Relaxed structures from a DFT study of a regular As-As bond near the interface of Al2O3 on As-terminated GaAs(001)

They can include metastable forms and reference structures, such as a clean host or a free molecule. Learned potentials proposed many of the starting structures, and made any amorphous part.

A reaction's end (Al56As56Ga48H5O78, charge +1), relaxed in HSE06:
243
Lattice="11.3358 0 0 0 11.3358 0 -0.0883 -0.3394 31.3893" pbc="T T T"
As 9.631 3.457 0.029
As 3.635 3.494 0.264
As 1.112 6.488 0.254
As 7.579 7.339 0.293
As 0.877 0.394 0.38
H 0.051 5.437 0.532
As 10.353 10.024 0.552
As 4.877 10.153 0.742
As 6.579 0.573 0.916
Ga 8.607 5.292 1.374
Ga 11.182 2.526 1.608
Ga 5.404 2.675 1.742
Ga 2.725 5.264 1.676
Ga 0.058 8.062 1.787
Ga 5.921 8.176 1.867
Ga 2.775 11.019 1.878
Ga 8.598 10.935 2.073
As 7.1 3.977 2.978
As 4.259 6.733 3.026
As 1.339 3.848 3.139
As 9.864 6.678 3.104
As 1.461 9.477 3.23
As 4.149 1.164 3.269
As 9.962 1.163 3.278
As 7.164 9.536 3.442
Ga 5.674 5.324 4.474
Ga 11.294 5.293 4.542
Ga 8.434 2.575 4.553
Ga 2.894 8.068 4.596
Ga 0.025 10.967 4.608
Ga 5.627 11.038 4.646
Ga 2.736 2.542 4.666
Ga 8.573 8.04 4.701
As 7.077 1.12 6.007
As 9.878 3.923 6.012
As 4.253 3.95 5.979
As 1.421 6.681 5.982
As 7.05 6.677 6.026
As 9.962 9.546 6.037
As 4.238 9.558 6.018
As 1.397 1.05 6.056
Ga 5.65 2.526 7.409
Ga 11.293 2.475 7.419
Ga 2.838 5.318 7.435
Ga 0.045 8.123 7.417
Ga 5.67 8.152 7.42
Ga 8.504 10.992 7.402
Ga 8.478 5.303 7.455
Ga 2.83 10.974 7.45
As 4.26 1.084 8.831
As 1.404 3.881 8.831
As 9.924 6.736 8.828
As 7.092 9.572 8.832
As 9.904 1.06 8.856
As 7.065 3.896 8.869
As 4.248 6.753 8.852
As 1.422 9.541 8.855
Ga -0.018 5.297 10.237
Ga 8.511 8.147 10.245
Ga -0.018 10.942 10.248
Ga 5.689 11.016 10.24
Ga 2.836 2.483 10.253
Ga 8.491 2.481 10.267
Ga 5.674 5.349 10.262
Ga 2.837 8.154 10.281
As 1.415 1.026 11.635
As 7.116 1.057 11.701
As 4.256 3.936 11.664
As 9.866 3.94 11.685
As 1.406 6.698 11.66
As 7.117 6.734 11.699
As 9.89 9.55 11.7
As 4.27 9.602 11.657
Ga 11.278 2.432 12.966
Ga 5.744 2.573 13.039
Ga 5.721 8.217 13.04
Ga 2.833 5.327 13.102
Ga 11.27 8.048 13.054
Ga 2.856 11 13.084
Ga 8.477 5.328 13.213
Ga 8.502 10.966 13.163
As 4.328 1.173 14.416
As 1.364 3.805 14.374
As 1.407 9.454 14.394
As 9.945 1.095 14.498
As 4.332 6.804 14.458
As 7.07 9.532 14.598
As 7.068 3.882 14.659
As 9.928 6.727 14.659
Ga 2.963 2.656 15.812
Ga -0.002 10.852 15.774
Ga 11.24 5.031 15.897
Ga 2.849 8.141 15.861
Ga 5.728 11.147 15.883
Ga 5.545 5.328 15.993
Ga 8.551 2.43 16.078
Ga 8.554 8.216 16.123
As 1.985 0.566 16.908
As 1.96 6.054 16.974
As 3.762 10.16 17.12
As 9.537 10.175 17.174
As 3.745 4.367 17.413
As 10.156 3.578 17.5
As 7.079 6.671 17.515
As 7.047 1.041 17.555
H 5.944 2.125 17.698
H 1.598 0.776 18.361
H 1.54 6.34 18.395
Al 8.72 5.18 18.608
Al 10.016 9.834 19.45
Al 4.209 10.256 19.52
O 9.74 6.084 19.724
Al 6.37 7.371 19.729
O 10.867 8.321 19.968
O 5.016 8.705 19.991
O 5.29 0.268 20.109
O 8.383 10.115 20.13
O 8.193 4.302 20.158
O 2.524 10.313 20.16
Al 7.257 0.107 20.333
O 2.696 1.913 20.305
O 2.203 7.457 20.261
O 5.464 3.223 20.447
Al 1.152 9.042 20.419
O 0.051 10.636 20.447
O 5.101 6.237 20.465
Al 1.461 0.52 20.629
O 8.246 1.577 20.596
Al 4.426 1.769 20.615
O 0.258 1.918 20.692
O 0.35 4.596 20.663
Al 3.915 7.531 20.722
Al 7.241 3.049 20.836
O 2.835 4.637 20.834
Al 1.542 5.871 20.84
O 7.718 7.727 20.798
Al 9.567 7.395 20.939
Al 1.521 3.234 21
Al 9.878 4.736 20.962
Al 4.586 4.676 21.168
Al 9.966 1.633 21.345
Al 7.846 9.207 21.886
O 9.679 3.249 22.098
O 7.197 10.895 22.141
O 9.722 6.037 22.202
O 9.578 8.871 22.159
O 1.04 9.027 22.192
O 1.792 0.584 22.407
O 4.392 1.699 22.38
Al 10.895 10.074 22.445
O 10.135 0.363 22.534
O 1.325 6.343 22.547
O 3.75 7.713 22.452
O 7.005 2.899 22.61
O 1.481 3.422 22.94
O 4.846 4.513 22.88
O 4.154 10.233 22.931
Al 2.062 7.895 23.048
Al 3.452 0.387 23.116
O 6.666 8.499 23.179
Al 4.928 8.795 23.291
Al 5.447 2.618 23.466
Al 8.556 3.051 23.45
Al 1.367 1.794 23.666
Al 7.51 0.207 23.775
Al 1.306 5.045 23.755
Al 9.528 5.92 23.936
O 8.635 1.53 24.248
O 11.178 10.286 24.233
O 6.004 0.919 24.378
O 8.476 4.499 24.39
O 8.749 7.386 24.475
Al 10.04 0.388 24.586
O 2.782 1.15 24.564
Al 4.604 5.048 24.624
O 2.764 5.596 24.615
O 8.646 10.397 24.583
O -0.031 1.765 24.668
O 11.092 5.355 24.681
O 2.059 8.48 24.693
Al 6.738 7.658 24.84
O 4.972 3.315 24.976
O 6.28 5.929 25.04
O 4.923 8.239 24.957
Al 9.119 8.875 25.368
Al 0.776 9.498 25.442
Al 3.482 8.998 25.835
Al 7.49 4.887 25.862
Al 5.614 0.361 26.024
O 4.253 10.59 25.966
Al 2.867 0.537 26.243
O 7.57 8.51 26.279
O 10.727 8.724 26.325
Al 2.74 6.018 26.411
O 1.922 10.333 26.415
O 10.29 0.481 26.534
Al -0.028 1.955 26.463
O 4.156 5.026 26.501
Al 10.82 5.112 26.531
O 8.983 5.61 26.616
O 1.711 1.861 26.843
Al 4.74 3.375 26.753
O 6.993 0.055 26.946
O 4.468 1.507 26.864
O 10.605 3.453 26.99
O 6.556 3.828 26.986
O 1.147 5.593 26.977
O 3.17 7.672 26.984
Al 7.707 8.386 28.004
Al 11.11 8.658 28.145
Al 10.323 0.278 28.306
O 3.764 3.144 28.435
Al 8.829 5.647 28.394
O 7.414 6.721 28.488
Al 1.742 2.351 28.584
O 10.554 5.51 28.635
O 9.397 8.581 28.641
Al 6.944 0.124 28.661
O 11.205 1.747 28.706
O 1.048 7.604 28.702
O 0.198 10.315 28.683
Al 4.457 1.392 28.774
Al 6.815 3.565 28.758
Al 2.967 7.696 28.779
O 8.48 4.021 28.894
Al 1.053 5.724 28.917
O 5.147 -0.246 29.009
O 6.243 1.923 29.008
O 8.796 -0.019 29.14
O 2.67 0.873 29.07
Al 10.545 3.519 29.06
O 2.917 5.883 29.079
O 1.061 3.878 29.15
O 7.093 9.515 29.231
O 4.841 7.775 29.307
O 5.667 4.852 29.424
O 2.954 9.417 29.387
Al 3.911 4.48 29.646
Al 1.759 10.729 29.564
Al 4.773 9.534 29.745
Al 6.112 6.564 29.752
Al 8.778 9.692 29.989
H 6.864 0.407 30.85
